DFT results

compound, symmetry, case, method, remark, result
HfRu2IrO8, C2/m, "+2.4% uniaxial strain along [100], other dimensions held", MACE-MPA-0 (machine-learned potential), -, energy relative to the unstrained structure 5.363 meV atom⁻¹; applied uniaxial stress (σ > 0 for tension) 6.290 GPa
LaSbTe, P4/nmm, -1.6% biaxial strain in the (110) plane, PBE, -, energy relative to the unstrained structure 6.923 meV atom⁻¹; average in-plane stress (σxx + σyy)/2 (tensile > 0) -2.283 GPa
SiO2, C222_1, -2% biaxial strain in the (001) plane, BKS (force field), -, energy relative to the unstrained structure 2.128 meV atom⁻¹; average in-plane stress (σxx + σyy)/2 (tensile > 0) -1.189 GPa
VOCl, Pmmn, +2.25% biaxial strain in the (001) plane, SevenNet-0+D3(BJ) (machine-learned potential), -, energy relative to the unstrained structure 7.449 meV atom⁻¹; average in-plane stress (σxx + σyy)/2 (tensile > 0) 3.166 GPa
L12 Pt3Al, -, -1.6% biaxial strain in the (001) plane, PET-OMat-S (machine-learned potential), -, energy relative to the unstrained structure 6.625 meV atom⁻¹; average in-plane stress (σxx + σyy)/2 (tensile > 0) -4.594 GPa
SnGe2Te3, P-3m1, "+2% biaxial strain in the (0001) plane, other dimensions held", PBEsol, -, energy relative to the unstrained structure 7.702 meV atom⁻¹; average in-plane stress (σxx + σyy)/2 (tensile > 0) 2.261 GPa
Li6TeO6, R-3, "+3.6% biaxial strain in the (0001) plane, other dimensions held", PET-OMAD-S (machine-learned potential), -, energy relative to the unstrained structure 14.08 meV atom⁻¹; average in-plane stress (σxx + σyy)/2 (tensile > 0) 5.629 GPa
TiGeSi, Fdd2, -0.8% biaxial strain in the (001) plane, PET-OMat-S (machine-learned potential), -, energy relative to the unstrained structure 2.159 meV atom⁻¹; average in-plane stress (σxx + σyy)/2 (tensile > 0) -2.908 GPa
Ba2TiSnO6, P4/mmm, "-2.25% biaxial strain in the (110) plane, other dimensions held", PBEsol, doubtful, energy relative to the unstrained structure 18.85 meV atom⁻¹
ordered Mg0.25Zn0.75O, P3m1, +1% biaxial strain in the (0001) plane, PET-OMat-S (machine-learned potential), -, energy relative to the unstrained structure 1.557 meV atom⁻¹; average in-plane stress (σxx + σyy)/2 (tensile > 0) 2.040 GPa
BaSrCaMgSi2O8, P3m1, -3% uniaxial strain along [0001], PET-OMAD-S (machine-learned potential), -, energy relative to the unstrained structure 9.197 meV atom⁻¹; applied uniaxial stress (σ > 0 for tension) -8.095 GPa
ordered Sc0.25Al0.75N, Pm-3m, +1% uniaxial strain along [110], PBE, -, energy relative to the unstrained structure 1.298 meV atom⁻¹; applied uniaxial stress (σ > 0 for tension) 4.408 GPa
ordered AlP0.25As0.75, P-43m, +2% uniaxial strain along [001], PBEsol, -, energy relative to the unstrained structure 2.077 meV atom⁻¹; applied uniaxial stress (σ > 0 for tension) 1.555 GPa
ferruccite (NaBF4), Cmcm, +2.4% shear strain between [010] and [001], LDA, -, energy relative to the unstrained structure 0.385 meV atom⁻¹; shear component of the stress tensor 0.478 GPa
ZnSiO3, Cm, -2% uniaxial strain along [001], rigid-ion Morse (force field), -, energy relative to the unstrained structure 1.641 meV atom⁻¹; applied uniaxial stress (σ > 0 for tension) -2.561 GPa
hexagonal CdSe, -, "+2% uniaxial strain along [0001], other dimensions held", bond-order (force field), -, energy relative to the unstrained structure 3.067 meV atom⁻¹; applied uniaxial stress (σ > 0 for tension) 1.767 GPa